{"compound": "theta-alumina", "space_group": "C2/m", "system": "Mg(Al)-v(O) associate", "method": "r²SCAN", "pair binding energy for (Mg(Al)-v(O)) (q = +1) formed from Mg(Al) (q = -1) + v(O) (q = +2) (isolated defects minus complex) [eV]": 1.30, "pair binding energy for (Mg(Al)-v(O)) (q = -1) formed from Mg(Al) (q = -1) + v(O) (q = 0) (isolated defects minus complex) [eV]": 0.39}
{"compound": "(0 1 0) barium monosilicide surface", "space_group": "Cmcm", "system": "Ba termination above Si", "method": "r²SCAN", "change in distance of the outermost Ba atoms from the slab midplane on relaxation [angstrom]": -0.02}
{"compound": "monoclinic hafnium oxide", "system": "Ba(Hf)-In(Hf) associate", "method": "r²SCAN", "lowest total energy found for defects 4.54 Å apart minus that of the nearest pair in the -3 charge state [eV]": 0.12}
{"compound": "(213̄0) 2H-copper aluminum oxide surface", "system": "CuO₂ termination above 2 Al, from the bulk band edges", "method": "r²SCAN", "IP [eV]": 4.75}